Calculated properties

formula; space group; case; theory; remark; result
MgMn2P2O8F2; P-1; -; PBEsol0; -; "calculated largest gap near E_F 4.057 eV; calculated E_LUMO − E_HOMO 4.057 eV; maximum site-projected spin moment 3.484 Bohr magnetons"
PbCdSeTe; R3m; S substituting for Te, 1 in 7; GGA-PBEsol; -; "calculated largest gap near E_F 1.224 eV; calculated E_LUMO − E_HOMO 1.224 eV"
RbZnInAs2; C2/m; -; r2SCAN+D4; -; "calculated largest gap near E_F 0.794 eV; calculated E_LUMO − E_HOMO 0.794 eV"
Cs5AgO2Te; P4/mmm; neutral V_O, 36-atom supercell; HSE; -; "calculated largest gap near E_F 1.145 eV; calculated E_LUMO − E_HOMO 1.091 eV"
NaScIn2Cl6; R3; -; HSE; -; "calculated largest gap near E_F 4.282 eV; calculated E_LUMO − E_HOMO 4.282 eV"
TlGaO2; Ima2; neutral V_Tl, 32-atom supercell; HSE; -; "calculated largest gap near E_F 3.076 eV; calculated E_LUMO − E_HOMO 0.000 eV"
Cd5ZnS3Se3; R3; As_Se (site 3 of 3), 1/12 substitution; HSE; -; "calculated largest gap near E_F 0.891 eV; net magnetic moment of the simulation cell (spin only) 1 Bohr magnetons; maximum site-projected spin moment 0.250 Bohr magnetons"
MgVO3; Cmcm; -; r2SCAN0; doubtful; calculated largest gap near E_F 5.311 eV
Ga5Al2P3As4; P1; Ge_Al (next to 4 As), 1/4 substitution; GGA-PBEsol; -; "calculated largest gap near E_F 0.852 eV; calculated E_LUMO − E_HOMO 0.000 eV"
InAl2NP2; I-4m2; Se_N, 1/5 substitution; GGA-PBEsol; -; "calculated largest gap near E_F 0.427 eV; calculated E_LUMO − E_HOMO 0.000 eV"
CdAl4As4Se; R3m; Ge_As (site 1 of 4), 1/16 substitution; LDA; doubtful: the moment doesn't fit the electron count, so bands are partly filled on this k-mesh; "calculated largest gap near E_F 0.858 eV; calculated E_LUMO − E_HOMO 0.000 eV"
TeI4; P-1; Se_Te, 1/6 substitution; r2SCAN+D3(BJ); -; "calculated largest gap near E_F 1.119 eV; calculated E_LUMO − E_HOMO 1.119 eV"
K2Ag2ZrTe4; C2; neutral K vacancy, 36-atom cell; r2SCAN+rVV10; -; "calculated largest gap near E_F 1.504 eV; calculated E_LUMO − E_HOMO 0.000 eV"
NaSr2LaS4; P2/m; neutral Na-on-La antisite, 32-atom cell; r²SCAN; doubtful: the moment doesn't fit the electron count, so bands are partly filled on this k-mesh; "calculated largest gap near E_F 2.192 eV; calculated E_LUMO − E_HOMO 0.000 eV"
Tl2SeBr6; I4/m; -; DSH; -; "calculated largest gap near E_F 3.233 eV; calculated E_LUMO − E_HOMO 3.233 eV"
SiSSe; Cmmm; Sn_Si, 1/8 substitution; rVV10; -; "calculated largest gap near E_F 1.380 eV; calculated E_LUMO − E_HOMO 1.380 eV"